HfSiC2 [P3m1], P3m1 order with 38% unlike pairs
functional: HSE06@PBE
computed band gap: 1.43 eV